{"formula": "a free-standing (011) film of 4 cation layers cut from polar orthorhombic (Pca21) HfO2", "case": "polar axis c, with 1 × (OH⁻ added on the positive face and H⁺ added on the negative face) per 37 Å² cell", "xc": "r²SCAN on r²SCAN+rVV10 geometries", "remark": "not checked against measurements", "surface energy (mean of both faces, relative to the crystal and free H2O at 0 K) [J/m²]": 1.1, "energy relative to the bulk monoclinic (P21/c) phase and free H2O at 0 K [meV per cation]": 720.5, "energy of the crystal that it was cut from relative to the bulk monoclinic (P21/c) phase [meV per cation]": 61.7, "energy change from the bare film (per pair of charges put on the faces, taking up H2O, negative if favorable) [eV]": -3.398}
{"formula": "unsupported 5-cation-layer Hf₀.₅Zr₀.₅O₂ (111) slab cleaved from the monoclinic P21/c phase", "case": "alternating Hf/Zr layers, coverage of 5 H₂O per 49 Å² surface cell on each side", "xc": "r²SCAN on r²SCAN+rVV10 geometries", "remark": "the same calculation in r2SCAN+rVV10 missed its lab check", "surface energy (mean of both faces, relative to the crystal and free H2O at 0 K) [J/m²]": -0.4, "energy change from the bare film (per H2O taken up, negative if favorable) [eV]": -1.130}
{"formula": "freestanding ZnO thin film with (112̄0) orientation and 10 cation layers derived from the wurtzite structure (P63mc)", "case": "-2% equibiaxial strain, adsorbate-free", "xc": "PBEsol on r²SCAN+rVV10 geometries", "remark": "not checked against measurements", "surface energy (mean of both faces, relative to the equally strained crystal) [J/m²]": 1.1, "energy relative to the bulk wurtzite (P63mc) phase without strain [meV per cation]": 205.7, "energy of the equally strained crystal that it was cut from relative to the bulk wurtzite (P63mc) phase without strain [meV per cation]": 12.2, "magnitude of the difference between its faces' vacuum levels [eV]": 0.01}
{"formula": "freestanding (110)-oriented rutile TiO₂ (P42/mnm) film 2 cation layers thick", "case": "clean surface", "xc": "HSE06 on r²SCAN+rVV10 geometries", "remark": "not checked against measurements", "surface energy (mean of both faces) [J/m²]": 0.4, "magnitude of the difference between its faces' vacuum levels [eV]": 0.00}
{"formula": "freestanding ZrO₂ membrane with (001) faces and 3 cation layers, derived from the polar oIII polymorph (Pca2_1)", "case": "c-axis polarization, per 27 Å² cell: 1 extra F⁻ on the positive side, 1 F in place of O on the negative side", "xc": "PBEsol on r²SCAN+rVV10 geometries", "remark": "not checked against measurements", "surface energy (mean of both faces, relative to the crystal and free HF and H2O at 0 K) [J/m²]": 1.0, "energy relative to the bulk monoclinic (P21/c) phase and free HF and H2O at 0 K [meV per cation]": 584.9, "energy of the crystal that it was cut from relative to the bulk monoclinic (P21/c) phase [meV per cation]": 52.3, "vacuum level at the polarization's positive face minus that at its negative face [eV]": -1.28}
{"formula": "NiSi₂ (553) surface", "case": "fluorite structure, unreconstructed, terrace ending in a whole Si-Ni-Si layer, vicinal to (111), third lowest-energy edge termination in PBEsol at midway chemical potentials, whose least coordinated atom is Si with 4 neighbours, with 1 more Si atom per period than the crystal and its terraces would have", "xc": "r²SCAN+rVV10 on rescaled PBEsol geometries", "remark": "not checked against measurements", "surface energy (chemical potentials midway between the pure elements' limits) [J/m²]": 1.6}
{"formula": "unsupported (2̄01) thin film of β-phase (C2/m) Ga₂O₃ with a thickness of 6 cation layers", "case": "indices based on a 12.2 × 3.0 × 5.8 Å unit cell, 2×1 supercell, coverage of 2 H₂O per 45 Å² on each side", "xc": "r²SCAN on r²SCAN+rVV10 geometries", "remark": "the same calculation in r2SCAN+rVV10 missed its lab check", "surface energy (mean of both faces, relative to the crystal and free H2O at 0 K) [J/m²]": 0.0, "energy change from the bare film (per H2O taken up, negative if favorable) [eV]": -1.527}
{"formula": "VSi₂ (202̄1) surface", "sg": "P6₂22", "case": "outer planes as cut: VSi2/VSi2/Si/VSi at depths of 0.0/0.6/1.2/1.3 Å", "xc": "rev-vdW-DF2", "remark": "not checked against measurements", "surface energy [J/m²]": 2.6}
{"formula": "TiN (112) surface", "sg": "Fm3̄m", "case": "miscut from nitrogen-terminated (111), not reconstructed, energetically preferred edge in PBEsol at the middle of the chemical potential range, most undercoordinated atom N with 3 neighbors, 0.33 N atoms per period short of the bulk-plus-terrace count", "xc": "PBEsol", "remark": "not checked against measurements", "surface energy (chemical potentials midway between the pure elements' limits) [J/m²]": 3.0}
{"formula": "a free-standing (10-10) film of 6 cation layers cut from wurtzite (P63mc) AlN", "case": "2×1 cell, with 3 HF taken up on each face per 31 Å² cell", "xc": "r²SCAN+rVV10", "remark": "not checked against measurements", "surface energy (mean of both faces, relative to the crystal and free HF at 0 K) [J/m²]": -1.5, "energy relative to the bulk wurtzite (P63mc) phase and free HF at 0 K [meV per cation]": -243.7, "energy change from the bare film (per HF taken up, negative if favorable) [eV]": -2.670}